Computed values

Crystal & Case & Method & Remark & Result \\
\hline
a-HfO₂ surface covered with fluorine at 6.7 atoms/nm² & reaction F* + MoOCl4 → Cl* + MoOFCl3, 1.19 nm² cell & HSE06-D3(BJ)//r2SCAN+rVV10 & not checked against measurements; one patch of a glass that a learned potential made; the slab has a lower form & energy change of reaction from isolated reactants to adsorbed products -1.54 eV; net reaction energy with reactants and products at infinite separation 0.14 eV; gaseous product desorption energy 1.68 eV \\
bare TiN(100) & reaction Mo(cht)(CO)3 → Mo(cht)(CO)2* + CO* (and then CO leaves to the gas; Mo(cht)(CO)3 = tricarbonyl(cycloheptatriene)molybdenum) at a full inhibitor layer of bis(dimethylamino)dimethylsilane (bound by SiMe2(NMe2)2 → SiC4H12N* + C2H6N*; 1.1 per nm²), less one molecule per cell,, 1.78 nm² cell & r2SCAN+rVV10 & not checked against measurements & energy change of reaction from isolated reactants to adsorbed products -2.24 eV; net reaction energy with reactants and products at infinite separation -1.25 eV \\
a-SiO₂ surface covered with fluorine at 4.1 atoms/nm² & reaction F* + Hf(MeCp)2Me(OMe) → Me* + Hf(MeCp)2F(OMe) (Hf(MeCp)2Me(OMe) = methoxo(methyl)bis(methylcyclopentadienyl)hafnium), 1.45 nm² cell & rev-vdW-DF2//r2SCAN+rVV10 & not checked against measurements; one patch of a glass that a learned potential made; the slab has a lower form & energy change of reaction from isolated reactants to adsorbed products -1.30 eV; net reaction energy with reactants and products at infinite separation -0.80 eV; gaseous product desorption energy 0.50 eV \\